DFT results

AgRuTeO₆ in P3̄1c; r2SCAN shifted to the HSE06 gap; ordinary refractive index at 589 nm: 2.43; c-axis refractive index at 589 nm: 2.20
BaSr₂Fe₂O₆ in I4/mmm; r2SCAN+U; modulus of the strontium nuclear quadrupole coupling e²Qq/h: 45.3 MHz; highest NQR transition frequency for Sr: 7.55 MHz; principal EFG component V_zz at the Fe site: 2.85 ×10²¹ V/m²; asymmetry parameter of the electric field gradient at Fe: 0.00
RbZn₂NpCl₈ in R3̄; r2SCAN+rVV10 shifted to the HSE06 gap; long-wavelength refractive index: 1.72; ion-clamped dielectric constant: 2.95; refractive index at 589 nm: 1.74; static electronic birefringence: 0.029; Δn at 589 nm: 0.033; Abbe number: 44
Ba2BN2H in Pnma; r2SCAN meta-GGA; m_e* along b: 0.64 m0; m_e*[100]: 1.2 m0; m_e* along c: 1.6 m0
Rb₃LiCu₂Br₈ in P3̄m1; r2SCAN+rVV10; net spin moment: 0.14 Bohr magnetons per atom
ZrCoSn in Pnma; r2SCAN meta-GGA; Sn 5p PDOS per atom integrated over occupied states: 3.0; mean energy of the filled tin 5p states measured from the Fermi level: -3.31 eV
SrMgRhCu in R3m; r2SCAN meta-GGA; mean Bader atomic volume of strontium: 21.8 Å³; mean Bader atomic volume of magnesium: 8.1 Å³; mean Bader atomic volume of rhodium: 35.6 Å³; mean Bader atomic volume of copper: 25.0 Å³
Sr₂MnWO₆ in C2/m; r2SCAN+U; electron m* at 3° relative to the c axis: 1.5 m0; m_e* along b: 2.4 m0; electron mass in a direction 3° away from the perpendicular to the b–c plane: 5.3 m0